Computed values

We ran rev-vdW-DF2 on 1T-titanium diselenide in P3̄m1 and found that its reflectivity at 589 nm is 29.62 %, its n(589 nm) is 2.341, its extinction coefficient at 589 nm is 1.464, its n(193 nm) is 0.958 and its extinction coefficient at 193 nm is 1.482. Experimentally, it has a refractive index of 5.92.